At the DFT (r2SCAN) level, Ca2(HF)2(AsF6)(HF2)2F (P4322) shows an electron effective mass in the ab plane of 1.4 mₑ and an electron effective mass along c of 1.4 mₑ.
At the DFT (r2SCAN) level, V₃Si (#121) shows a main component Vzz of the EFG tensor at Si of 2.89 ×10²¹ V/m² and an electric field gradient asymmetry η at the silicon nucleus of 0.30.
At the DFT (r2SCAN) level, Ag₃TaS₄ (#31) shows an average volume per atom of 23.5 Å3/atom.
At the DFT (r2SCAN) level, La5Cu6 (Cmmm) shows an elastic constant C11 of 73.0 GPa, an elastic constant C12 of 52.8 GPa, an elastic constant C13 of 36.4 GPa, an elastic constant C22 of 58.5 GPa, an elastic constant C23 of 40.1 GPa and an elastic constant C33 of 64.7 GPa.
At the r2SCAN+U level, Rb₂NaFeF₆ (#225) shows a conduction-band density-of-states effective mass of 32 mₑ, an effective density of states at the conduction band edge at 300 K of 4.5e+21 cm^-3, an E(next same-spin CB) − E(lowest CB) of 0.00 eV, an effective mass of a hole (m*h) of 10 mₑ, a mdh* of 10 mₑ and a Nv at 300 K of 8.1e+20 cm^-3.
At the DFT (r2SCAN) level, La3PO3 (C2/m) shows a bulk modulus B of 88 GPa.
At the DFT (r2SCAN) level, Pd₇Pt₂ (#162) shows an imaginary dielectric function ε2 (interband only) at 3 eV of 9.7 and an imaginary dielectric function ε2 (interband only) at 5 eV of 4.6.
According to DFT (r2SCAN), Ca₄MgAl₂ (#166) has an average volume per atom of 30.4 Å3/atom.
At the r2SCAN+rVV10 level, C₁₅H₁₄FNO₂ (#2) shows a main component Vzz of the EFG tensor at N of 3.05 ×10²¹ V/m², an electric field gradient asymmetry η at the nitrogen nucleus of 0.42, a magnitude of the N quadrupole coupling constant of 1.51 MHz, a max. NQR freq. (N) of 1.29 MHz, a main component Vzz of the EFG tensor at F of 27.3 ×10²¹ V/m² and an electric field gradient asymmetry η at the fluorine nucleus of 0.17.
According to r2SCAN shifted to the HSE06 gap, IrSi₃As₂ (#1) has a calculated blueshift of the absorption onset from the bandgap of 0.55 eV, a direct absorption edge (α = 10 μm⁻¹) of 1.81 eV, an α at 589 nm (direct transitions only) of 26 per μm and an ideal solar conversion efficiency of a 0.5 micron thick PV cell without phonon-assisted absorption of 17.7 %.
At the DFT (r2SCAN) level, Nd₂W₃O₁₂ (#15) shows a valence-band separation Ev1 − Ev2 of 0.00 eV.
According to DFT (r2SCAN), BiPdS (P213) has an absorption cross section per particle volume (C_abs/V) for a small sphere immersed in water, 400 to 700 nm of 14 μm²/μm³ and an absorption cross section per particle volume (C_abs/V) for a small sphere immersed in water, 700 to 1350 nm of 5.4 μm²/μm³.
According to r2SCAN+rVV10, Sc₂Te₃ (#2) has a bulk modulus B of 42 GPa.
According to DFT (r2SCAN), BaCuF4 (Cmc21) has a main component Vzz of the EFG tensor at Ba of 6.95 ×10²¹ V/m², an electric field gradient asymmetry η at the barium nucleus of 0.70, a magnitude of the Ba quadrupole coupling constant of 39.7 MHz, a max. NQR freq. (Ba) of 21.4 MHz, a main component Vzz of the EFG tensor at Cu of -21.5 ×10²¹ V/m² and an electric field gradient asymmetry η at the copper nucleus of 0.06.
At the DFT (r2SCAN) level, YAu₂Zn₂Ga₂ (#166) shows a main component Vzz of the EFG tensor at Y of -0.44 ×10²¹ V/m², an electric field gradient asymmetry η at the yttrium nucleus of 0.00, a main component Vzz of the EFG tensor at Zn of 0.23 ×10²¹ V/m², an electric field gradient asymmetry η at the zinc nucleus of 0.00, a magnitude of the Zn quadrupole coupling constant of 0.677 MHz and a max. NQR freq. (Zn) of 0.203 MHz.
At the r2SCAN+rVV10 level, CsRb₂AuO₂ (#62) shows a formation energy of -1.16 eV per atom.